Calculated properties

BaAg2Ge2 in P4/nmm by r2SCAN => net spin moment 0.00 μB per atom
W2Be2C3 in P-6m2 by r2SCAN => net spin moment 0.00 μB per atom
CaAg2F8 in I422 by r2SCAN => net spin moment 0.00 μB per atom
Ca2HfO4 in Pbam by r2SCAN => net spin moment 0.00 μB per atom
La5C2I9 in Iba2 by r²SCAN+rVV10 => net spin moment 0.00 μB per atom
Mg6Ni3Cu in R32 by r2SCAN => net spin moment 0.00 μB per atom
NaMn2TlAs2 in P4/nmm by r2SCAN => net spin moment 0.00 μB per atom
bismuth sesquioxide in C2/c by r2SCAN => net spin moment 0.00 μB per atom
TlBr in Cmcm by PBE => net spin moment 0.00 μB per atom
ferric orthophosphate in Pc by r²SCAN+U => net spin moment 0.00 μB per atom
CsFePd3As2 in I4/mmm by r2SCAN => net spin moment 0.00 μB per atom
BaMnTc2O6 in Pmc2_1 by r²SCAN+U => net spin moment 0.00 μB per atom
Li8Al3Si5 in P-43m by PBE => net spin moment 0.00 μB per atom
LuMgIrPd in F-43m by PBE => net spin moment 0.00 μB per atom
Ta2W in Fd-3m by PBE => net spin moment 0.00 μB per atom
dicalcium germanide in Fm-3m by PBE => net spin moment 0.00 μB per atom
K2Ba2V3F12 in P3 by r²SCAN+rVV10 (remark: the magnetic order is undecided) => net spin moment 0.16 μB per atom
MnZrF6 in R-3 by r²SCAN+U => net spin moment 0.00 μB per atom
CsKKr4Te in P-6m2 by r2SCAN => net spin moment 0.00 μB per atom
PdNb2S5 in C2/m by PBE => net spin moment 0.00 μB per atom
NaNiSn in Cmcm by r2SCAN => net spin moment 0.00 μB per atom
LiBiTe2 in P-3m1 by rev-vdW-DF2 => net spin moment 0.00 μB per atom
Ni7CuAs in P42/mnm by PBEsol => net spin moment 0.16 μB per atom
Cs2LaTe2Cl in P-3m1 by r²SCAN+rVV10 => net spin moment 0.00 μB per atom